First-principles data

GGA-PBEsol gives the monoclinic WAlO4(010) surface (#14) (t_film = 9.0 Å) a density of states within about 0.2 eV of the Fermi level of 0.406 states/eV per atom.
r²SCAN gives S_Br (4-fold site) in monoclinic Cs2Li3Br5 (#12) (on 1 of 15 sublattice sites) a net spin moment of the cell of 1 μB and a largest spin moment on one atom of 0.574 μB.
HSE predicts that Hf6AuAs2 (P-62m) (remark: doubtful: it includes the strain energy of another functional's geometry) has an energy of formation of -0.7 eV per atom.
vdW-DF-cx gives the tetragonal YZrGe(100) surface (#129) (t_film = 16.5 Å) (remark: doubtful: it includes the strain energy of another functional's geometry) a surface energy of 1.8 J/m².